Simulation summary

Ac<sub>2</sub>O<sub>3</sub> (actinium oxide) (space group P-3m1) (-2% biaxial strain in the (0001) plane) was studied in HSE06, where its strain along the (0001) plane normal equals 2.359 %.
Within r2SCAN, Zn<sub>2</sub>Ni<sub>2</sub>NbTi (space group P-3m1) (-1.5% biaxial strain in the (0001) plane) is found to have a strain along the (0001) plane normal of 1.005 %.
Within r2SCAN, Nb2SiC (space group P63/mmc) (+1% biaxial strain in the (0001) plane) is found to have a strain along the (0001) plane normal of -1.014 %.
Within r2SCAN, InAlCu<sub>10</sub> (space group P-62m) (+2% biaxial strain in the (0001) plane) is found to have a strain along the (0001) plane normal of -1.401 %.
PdLa<sub>2</sub>As<sub>2</sub> (space group P6<sub>3</sub>/mmc) (+2% biaxial strain in the (0001) plane) was studied in r2SCAN, where its strain along the (0001) plane normal equals -1.699 %.
ZrNa<sub>2</sub>SeO<sub>6</sub> (space group R-3) (-1% biaxial strain in the (0001) plane) was studied in HSE06, where its strain along the (0001) plane normal equals 0.730 %.
Within r2SCAN, CdSnO<sub>3</sub> (cadmium metastannate) (space group R-3c) (+2% biaxial strain in the (0001) plane) is found to have a strain along the (0001) plane normal of -1.880 %.
Within r2SCAN, GaIn<sub>7</sub>P<sub>5</sub>Sb<sub>3</sub> (space group R3m) (+1.5% biaxial strain in the (0001) plane) is found to have a strain along the (0001) plane normal of -0.810 %.
AlAsSiS (space group P3m1) (-0.5% biaxial strain in the (0001) plane) was studied in HSE06+D3, where its strain along the (0001) plane normal equals 0.326 %.
Within PBEsol, D019 Co<sub>3</sub>W (-2.4% biaxial strain in the (0001) plane) is found to have a strain along the (0001) plane normal of 1.445 %.
Fe5Si (space group P-3m1) (-0.5% biaxial strain in the (0001) plane) was studied in PBEsol, where its strain along the (0001) plane normal equals 0.326 %.
Within r2SCAN, Ga<sub>6</sub>NP<sub>5</sub> (space group P3m1) (-1% biaxial strain in the (0001) plane) is found to have a strain along the (0001) plane normal of 0.456 %.
Within r2SCAN, FeRu<sub>2</sub>LaO<sub>6</sub> (space group R3) (-2.4% biaxial strain in the (0001) plane) is found to have a strain along the (0001) plane normal of 4.010 %.
Within rev-vdW-DF2, GeSb<sub>2</sub>S<sub>4</sub> (space group R3m) (+0.8% biaxial strain in the (0001) plane) is found to have a strain along the (0001) plane normal of -0.861 %.
Hf<sub>3</sub>SSe<sub>2</sub>Te<sub>3</sub> (space group P3m1) (+0.8% biaxial strain in the (0001) plane) was studied in r²SCAN+rVV10, where its strain along the (0001) plane normal equals -0.472 %.
Ga5AlN3As3 (space group P3m1) (-2.4% biaxial strain in the (0001) plane) was studied in r2SCAN, where its strain along the (0001) plane normal equals 1.264 %.
Al<sub>4</sub>PtCoRh<sub>2</sub> (space group R-3m) (+1% biaxial strain in the (0001) plane) was studied in PBEsol, where its strain along the (0001) plane normal equals -0.654 %.
Ba<sub>3</sub>As<sub>2</sub>S<sub>8</sub> (space group P-3m1) (-1.5% biaxial strain in the (0001) plane) was studied in r2SCAN, where its strain along the (0001) plane normal equals 0.473 %.
Within r²SCAN+D3(BJ), Pt<sub>5</sub>S<sub>3</sub>Se<sub>6</sub>Te (space group P3m1) (+1.5% biaxial strain in the (0001) plane) is found to have a strain along the (0001) plane normal of -3.130 %.
Al<sub>3</sub>GaIn<sub>3</sub>P<sub>7</sub> (space group R3m) (+1% biaxial strain in the (0001) plane) was studied in HSE06, where its strain along the (0001) plane normal equals -0.521 %.
Within r2SCAN, In5Ga3As5Sb3 (space group R3m) (-2.4% biaxial strain in the (0001) plane) is found to have a strain along the (0001) plane normal of 1.267 %.
WY<sub>6</sub>S<sub>12</sub> (space group R-3) (-2.4% biaxial strain in the (0001) plane) was studied in HSE06, where its strain along the (0001) plane normal equals 2.848 %.
manganese metagermanate ilmenite (-1.5% biaxial strain in the (0001) plane) was studied in r2SCAN, where its strain along the (0001) plane normal equals 1.267 %.
Ge<sub>3</sub>Si<sub>3</sub>N<sub>8</sub> (space group R3) (-0.75% biaxial strain in the (0001) plane) was studied in PBEsol, where its strain along the (0001) plane normal equals 0.376 %.